transition-state theory with Eckart tunneling on PW6B95-D3(BJ)//ωB97X-D3(BJ) gives the gas-phase ligand exchange IrH(CO)4 + Al(CH3)3 → Ir(CH3)(CO)4 + AlH(CH3)2 (remark: not checked against measurements) a log10 of the rate constant in cm³ molecule⁻¹ s⁻¹ (100 °C, high-pressure limit) of -38.4, a log10 of the rate constant in cm³ molecule⁻¹ s⁻¹ (200 °C, high-pressure limit) of -33.4, a log10 of the rate constant in cm³ molecule⁻¹ s⁻¹ (300 °C, high-pressure limit) of -30.1 and a log10 of the rate constant in cm³ molecule⁻¹ s⁻¹ (400 °C, high-pressure limit) of -27.7.

transition-state theory with Eckart tunneling on PBE0-D3(BJ)//ωB97X-D3(BJ) predicts that the abstraction Zn(CH3)2(g) + H(g) → Zn(CH2)(CH3)(g) + H2(g) has a log10 of the rate constant in cm³ molecule⁻¹ s⁻¹ (100 °C, high-pressure limit) of -13.4, a log10 of the rate constant in cm³ molecule⁻¹ s⁻¹ (200 °C, high-pressure limit) of -12.8, a log10 of the rate constant in cm³ molecule⁻¹ s⁻¹ (300 °C, high-pressure limit) of -12.3 and a log10 of the rate constant in cm³ molecule⁻¹ s⁻¹ (400 °C, high-pressure limit) of -12.0.

transition-state theory with Eckart tunneling on PBE0-D3(BJ)//ωB97X-D3(BJ) gives the ligand-exchange pathway from SiH2Cl2 + Al(CH3)3 to SiHCl2CH3 + AlH(CH3)2 in the gas phase (remark: not checked against measurements) a log10 of the rate constant in cm³ molecule⁻¹ s⁻¹ (100 °C, high-pressure limit) of -22.6, a log10 of the rate constant in cm³ molecule⁻¹ s⁻¹ (200 °C, high-pressure limit) of -21.0, a log10 of the rate constant in cm³ molecule⁻¹ s⁻¹ (300 °C, high-pressure limit) of -20.0 and a log10 of the rate constant in cm³ molecule⁻¹ s⁻¹ (400 °C, high-pressure limit) of -19.2.

transition-state theory with Eckart tunneling on CCSD(T)//ωB97X-D3(BJ) predicts that the gas-phase ligand exchange MoO2I2 + Si2H6 → MoH(O)2I + SiH3SiH2I (remark: not checked against measurements; its basis overbinds saddles with such heavy atoms, so the barrier is probably too low) has a log10 of the rate constant in cm³ molecule⁻¹ s⁻¹ (100 °C, high-pressure limit) of -30.4, a log10 of the rate constant in cm³ molecule⁻¹ s⁻¹ (200 °C, high-pressure limit) of -27.0, a log10 of the rate constant in cm³ molecule⁻¹ s⁻¹ (300 °C, high-pressure limit) of -24.8 and a log10 of the rate constant in cm³ molecule⁻¹ s⁻¹ (400 °C, high-pressure limit) of -23.3.

transition-state theory with Eckart tunneling on ωB97M-V//ωB97X-D3(BJ) gives the silyl-transfer reaction Co(CH2CHCH2)(CO)3 + SiH4 → Co(SiH3)(CO)3 + CH3CHCH2 in the gas phase (remark: not checked against measurements; part of the path wasn't followed, so the barrier may be higher) a log10 of the rate constant in cm³ molecule⁻¹ s⁻¹ (100 °C, high-pressure limit) of -26.4, a log10 of the rate constant in cm³ molecule⁻¹ s⁻¹ (200 °C, high-pressure limit) of -23.6, a log10 of the rate constant in cm³ molecule⁻¹ s⁻¹ (300 °C, high-pressure limit) of -21.7 and a log10 of the rate constant in cm³ molecule⁻¹ s⁻¹ (400 °C, high-pressure limit) of -20.3.

transition-state theory with Eckart tunneling on r²SCAN-D4//ωB97X-D3(BJ) predicts that the ligand-exchange pathway from GeH4 + SiH2Cl2 to GeH3Cl + SiH3Cl in the gas phase (remark: not checked against measurements) has a log10 of the rate constant in cm³ molecule⁻¹ s⁻¹ (100 °C, high-pressure limit) of -37.8, a log10 of the rate constant in cm³ molecule⁻¹ s⁻¹ (200 °C, high-pressure limit) of -32.5, a log10 of the rate constant in cm³ molecule⁻¹ s⁻¹ (300 °C, high-pressure limit) of -28.9 and a log10 of the rate constant in cm³ molecule⁻¹ s⁻¹ (400 °C, high-pressure limit) of -26.4.

transition-state theory with Eckart tunneling on r²SCAN-D4//ωB97X-D3(BJ) predicts that the gas-phase reaction H2O + Si(NH2)(OSiH3)3 → NH3 + Si(OH)(OSiH3)3 (second reactant: a molecular model of an amino group on oxide; surface modeled: silicon oxynitride) (remark: not checked against measurements) has a log10 of the rate constant in cm³ molecule⁻¹ s⁻¹ (100 °C, high-pressure limit) of -27.2, a log10 of the rate constant in cm³ molecule⁻¹ s⁻¹ (200 °C, high-pressure limit) of -24.6, a log10 of the rate constant in cm³ molecule⁻¹ s⁻¹ (300 °C, high-pressure limit) of -22.9 and a log10 of the rate constant in cm³ molecule⁻¹ s⁻¹ (400 °C, high-pressure limit) of -21.7.

transition-state theory with Eckart tunneling on PBE0-D3(BJ)//ωB97X-D3(BJ) gives the gas-phase ligand exchange Rh(MeCp)(chd) + AlH3 → RhH(chd) + AlH2(MeCp) (chd: 1,3-cyclohexadiene) (remark: not checked against measurements; in ωB97M-V at 300 °C it's limited by the products' separation, so only an upper bound; one step's saddle wasn't found in DFT) a log10 of the rate constant in cm³ molecule⁻¹ s⁻¹ (100 °C, high-pressure limit) of -27.2, a log10 of the rate constant in cm³ molecule⁻¹ s⁻¹ (200 °C, high-pressure limit) of -22.8, a log10 of the rate constant in cm³ molecule⁻¹ s⁻¹ (300 °C, high-pressure limit) of -19.9 and a log10 of the rate constant in cm³ molecule⁻¹ s⁻¹ (400 °C, high-pressure limit) of -17.8.

transition-state theory with Eckart tunneling on r²SCAN-D4//ωB97X-D3(BJ) gives the gas-phase addition reaction of VOCl3 with N2H4 giving V(NH2NH)(OH)Cl3 (remark: not checked against measurements; may be far slower at low pressure) a log10 of the rate constant in cm³ molecule⁻¹ s⁻¹ (100 °C, high-pressure limit) of -23.3, a log10 of the rate constant in cm³ molecule⁻¹ s⁻¹ (200 °C, high-pressure limit) of -21.7, a log10 of the rate constant in cm³ molecule⁻¹ s⁻¹ (300 °C, high-pressure limit) of -20.6 and a log10 of the rate constant in cm³ molecule⁻¹ s⁻¹ (400 °C, high-pressure limit) of -19.7.

transition-state theory with Eckart tunneling on PW6B95-D3(BJ)//ωB97X-D3(BJ) gives the gas-phase abstraction Ru(EtCp)2 + OH → Ru(cyclo[C(CHCH3)CHCHCHCH])(EtCp) + H2O (remark: not checked against measurements; overstated, as the saddle lies below the reactants) a log10 of the rate constant in cm³ molecule⁻¹ s⁻¹ (100 °C, high-pressure limit) of -10.0, a log10 of the rate constant in cm³ molecule⁻¹ s⁻¹ (200 °C, high-pressure limit) of -10.6, a log10 of the rate constant in cm³ molecule⁻¹ s⁻¹ (300 °C, high-pressure limit) of -11.0 and a log10 of the rate constant in cm³ molecule⁻¹ s⁻¹ (400 °C, high-pressure limit) of -11.2.

transition-state theory with Eckart tunneling on PW6B95-D3(BJ)//ωB97X-D3(BJ) gives the gas-phase reaction HfI4 + Si(OH)2(OSiH3)2 → Hf(OSi(OH)(OSiH3)2)I3 + HI (second reactant: a molecular model of a geminal silanol; surface modeled: silica) (remark: not checked against measurements; another of the model's groups binds in the highest saddle, which may lie too low; overstated, as the saddle lies below the reactants) a log10 of the rate constant in cm³ molecule⁻¹ s⁻¹ (100 °C, high-pressure limit) of -13.7, a log10 of the rate constant in cm³ molecule⁻¹ s⁻¹ (200 °C, high-pressure limit) of -14.4, a log10 of the rate constant in cm³ molecule⁻¹ s⁻¹ (300 °C, high-pressure limit) of -14.8 and a log10 of the rate constant in cm³ molecule⁻¹ s⁻¹ (400 °C, high-pressure limit) of -15.1.

transition-state theory with Eckart tunneling on CCSD(T)//ωB97X-D3(BJ) predicts that the ligand-exchange pathway from WOCl4 + SiH2Cl2 to WH(O)Cl3 + SiHCl3 in the gas phase (remark: not checked against measurements; its basis overbinds saddles with such heavy atoms, so the barrier is probably too low) has a log10 of the rate constant in cm³ molecule⁻¹ s⁻¹ (100 °C, high-pressure limit) of -25.9, a log10 of the rate constant in cm³ molecule⁻¹ s⁻¹ (200 °C, high-pressure limit) of -23.7, a log10 of the rate constant in cm³ molecule⁻¹ s⁻¹ (300 °C, high-pressure limit) of -22.2 and a log10 of the rate constant in cm³ molecule⁻¹ s⁻¹ (400 °C, high-pressure limit) of -21.1.

transition-state theory with Eckart tunneling on PW6B95-D3(BJ)//ωB97X-D3(BJ) predicts that the gas-phase protolysis TiCl4 + (CH3)3CNH2 → Ti((CH3)3CNH)Cl3 + HCl (remark: the same calculation in ωB97M-V missed its lab check on rates) has a log10 of the rate constant in cm³ molecule⁻¹ s⁻¹ (100 °C, high-pressure limit) of -22.3, a log10 of the rate constant in cm³ molecule⁻¹ s⁻¹ (200 °C, high-pressure limit) of -20.7, a log10 of the rate constant in cm³ molecule⁻¹ s⁻¹ (300 °C, high-pressure limit) of -19.7 and a log10 of the rate constant in cm³ molecule⁻¹ s⁻¹ (400 °C, high-pressure limit) of -18.9.

transition-state theory with Eckart tunneling on CCSD(T)//ωB97X-D3(BJ) predicts that the homogeneous gas reaction in which PtCl2(CO) oxidatively adds N2H4 to afford Pt(NH2)2Cl2(CO) (remark: the same calculation in ωB97M-V missed its lab check on rates; spin-contaminated; may be far slower at low pressure; the pair may be trapped as a complex; its basis overbinds saddles with such heavy atoms, so the barrier is probably too low) has a log10 of the rate constant in cm³ molecule⁻¹ s⁻¹ (100 °C, high-pressure limit) of -18.4, a log10 of the rate constant in cm³ molecule⁻¹ s⁻¹ (200 °C, high-pressure limit) of -17.6, a log10 of the rate constant in cm³ molecule⁻¹ s⁻¹ (300 °C, high-pressure limit) of -17.0 and a log10 of the rate constant in cm³ molecule⁻¹ s⁻¹ (400 °C, high-pressure limit) of -16.5.

transition-state theory with Eckart tunneling on r²SCAN-D4//ωB97X-D3(BJ) gives the gas-phase ligand exchange Ir(C2H4)2Cp + AlH3 → IrH(C2H4)2 + AlH2Cp (remark: not checked against measurements; one step's saddle wasn't found in DFT) a log10 of the rate constant in cm³ molecule⁻¹ s⁻¹ (100 °C, high-pressure limit) of -19.1, a log10 of the rate constant in cm³ molecule⁻¹ s⁻¹ (200 °C, high-pressure limit) of -16.8, a log10 of the rate constant in cm³ molecule⁻¹ s⁻¹ (300 °C, high-pressure limit) of -15.9 and a log10 of the rate constant in cm³ molecule⁻¹ s⁻¹ (400 °C, high-pressure limit) of -15.5.

transition-state theory with Eckart tunneling on ωB97M-V//ωB97X-D3(BJ) predicts that the gas-phase ligand exchange MoH2Cp2 + Al(CH3)3 → MoH(CH3)Cp2 + AlH(CH3)2 (remark: not checked against measurements) has a log10 of the rate constant in cm³ molecule⁻¹ s⁻¹ (100 °C, high-pressure limit) of -36.1, a log10 of the rate constant in cm³ molecule⁻¹ s⁻¹ (200 °C, high-pressure limit) of -31.7, a log10 of the rate constant in cm³ molecule⁻¹ s⁻¹ (300 °C, high-pressure limit) of -28.9 and a log10 of the rate constant in cm³ molecule⁻¹ s⁻¹ (400 °C, high-pressure limit) of -26.8.

transition-state theory with Eckart tunneling on CCSD(T)//ωB97X-D3(BJ) gives the protolytic ligand substitution of TiF4(g) with HN(CH3)2(g) that produces Ti(N(CH3)2)F3(g) and releases HF(g) (remark: the same calculation in ωB97M-V missed its lab check on rates; its basis overbinds saddles with such heavy atoms, so the barrier is probably too low) a log10 of the rate constant in cm³ molecule⁻¹ s⁻¹ (100 °C, high-pressure limit) of -21.1, a log10 of the rate constant in cm³ molecule⁻¹ s⁻¹ (200 °C, high-pressure limit) of -19.5, a log10 of the rate constant in cm³ molecule⁻¹ s⁻¹ (300 °C, high-pressure limit) of -18.5 and a log10 of the rate constant in cm³ molecule⁻¹ s⁻¹ (400 °C, high-pressure limit) of -17.7.

transition-state theory with Eckart tunneling on PW6B95-D3(BJ)//ωB97X-D3(BJ) gives the ligand-exchange pathway from Ti(CH3)Cl3 + AlH3 to TiHCl3 + AlH2(CH3) in the gas phase (remark: not checked against measurements; a lower saddle may exist; overstated, as the saddle lies below the reactants) a log10 of the rate constant in cm³ molecule⁻¹ s⁻¹ (100 °C, high-pressure limit) of -13.0, a log10 of the rate constant in cm³ molecule⁻¹ s⁻¹ (200 °C, high-pressure limit) of -13.1, a log10 of the rate constant in cm³ molecule⁻¹ s⁻¹ (300 °C, high-pressure limit) of -13.1 and a log10 of the rate constant in cm³ molecule⁻¹ s⁻¹ (400 °C, high-pressure limit) of -13.2.

transition-state theory with Eckart tunneling on r²SCAN-D4//ωB97X-D3(BJ) predicts that the gas-phase reaction Hf(CH3O)(MeCp)2(CH3) + Si(NH2)4 → Hf(CH3O)(MeCp)2(NH2) + Si(CH3)(NH2)3 (second reactant: a molecular model of an amino group; surface modeled: silicon nitride) (remark: not checked against measurements; another of the model's groups binds in the highest saddle, which may lie too low; part of the path wasn't followed, so the barrier may be higher) has a log10 of the rate constant in cm³ molecule⁻¹ s⁻¹ (100 °C, high-pressure limit) of -32.1, a log10 of the rate constant in cm³ molecule⁻¹ s⁻¹ (200 °C, high-pressure limit) of -28.9, a log10 of the rate constant in cm³ molecule⁻¹ s⁻¹ (300 °C, high-pressure limit) of -26.8 and a log10 of the rate constant in cm³ molecule⁻¹ s⁻¹ (400 °C, high-pressure limit) of -25.3.

transition-state theory with Eckart tunneling on ωB97M-V//ωB97X-D3(BJ) gives the ligand-exchange pathway from WOCl4 + SiH(CH3)3 to WH(O)Cl3 + SiCl(CH3)3 in the gas phase (remark: not checked against measurements) a log10 of the rate constant in cm³ molecule⁻¹ s⁻¹ (100 °C, high-pressure limit) of -21.8, a log10 of the rate constant in cm³ molecule⁻¹ s⁻¹ (200 °C, high-pressure limit) of -20.4, a log10 of the rate constant in cm³ molecule⁻¹ s⁻¹ (300 °C, high-pressure limit) of -19.4 and a log10 of the rate constant in cm³ molecule⁻¹ s⁻¹ (400 °C, high-pressure limit) of -18.7.

transition-state theory with Eckart tunneling on PBE0-D3(BJ)//ωB97X-D3(BJ) predicts that the gas-phase oxidative addition RhCl(PF3)2 + CH3CH2I → Rh(C2H5)ClI(PF3)2 (remark: the same calculation in ωB97M-V missed its lab check on rates; may be far slower at low pressure; backside and radical paths weren't searched) has a log10 of the rate constant in cm³ molecule⁻¹ s⁻¹ (100 °C, high-pressure limit) of -15.4, a log10 of the rate constant in cm³ molecule⁻¹ s⁻¹ (200 °C, high-pressure limit) of -15.4, a log10 of the rate constant in cm³ molecule⁻¹ s⁻¹ (300 °C, high-pressure limit) of -15.4 and a log10 of the rate constant in cm³ molecule⁻¹ s⁻¹ (400 °C, high-pressure limit) of -15.4.

transition-state theory with Eckart tunneling on r²SCAN-D4//ωB97X-D3(BJ) gives the gas-phase reaction MoO2Br2 + HOSiH2OSiH2OH → MoO(OSiH2OSiH2OH)(OH)Br2 (path: proton relay through the neighboring OH; second reactant: a molecular model of a pair of neighbouring silanols; surface modeled: silica) (remark: not checked against measurements; the direct proton transfer may be lower) a log10 of the rate constant in cm³ molecule⁻¹ s⁻¹ (100 °C, high-pressure limit) of -21.5, a log10 of the rate constant in cm³ molecule⁻¹ s⁻¹ (200 °C, high-pressure limit) of -20.7, a log10 of the rate constant in cm³ molecule⁻¹ s⁻¹ (300 °C, high-pressure limit) of -20.1 and a log10 of the rate constant in cm³ molecule⁻¹ s⁻¹ (400 °C, high-pressure limit) of -19.6.

transition-state theory with Eckart tunneling on PW6B95-D3(BJ)//ωB97X-D3(BJ) gives the gas-phase addition reaction of WOF4 with SiH2Cl2 giving W(SiH2ClO)ClF4 (remark: not checked against measurements; may be far slower at low pressure) a log10 of the rate constant in cm³ molecule⁻¹ s⁻¹ (100 °C, high-pressure limit) of -25.1, a log10 of the rate constant in cm³ molecule⁻¹ s⁻¹ (200 °C, high-pressure limit) of -22.9, a log10 of the rate constant in cm³ molecule⁻¹ s⁻¹ (300 °C, high-pressure limit) of -21.5 and a log10 of the rate constant in cm³ molecule⁻¹ s⁻¹ (400 °C, high-pressure limit) of -20.4.

transition-state theory with Eckart tunneling on PW6B95-D3(BJ)//ωB97X-D3(BJ) gives the gas-phase addition reaction of MoO2Cl2 with H2 giving Mo(OH)2Cl2 (remark: not checked against measurements; needs a change of spin, so may be far slower; may be far slower at low pressure; a path in another spin may be far faster) a log10 of the rate constant in cm³ molecule⁻¹ s⁻¹ (100 °C, singlet path, high-pressure limit) of -39.3, a log10 of the rate constant in cm³ molecule⁻¹ s⁻¹ (200 °C, singlet path, high-pressure limit) of -34.6, a log10 of the rate constant in cm³ molecule⁻¹ s⁻¹ (300 °C, singlet path, high-pressure limit) of -30.9 and a log10 of the rate constant in cm³ molecule⁻¹ s⁻¹ (400 °C, singlet path, high-pressure limit) of -28.3.